crystal & space group & case & functional & lowest optical phonon at the zone centre (negative if imaginary) [cm⁻¹] \\
\hline
Zr$_{2}$TiNb$_{6}$ & Fmmm & pressure: 3 GPa & PET-MAD-S 1.6 (machine-learned potential) & 72.51 \\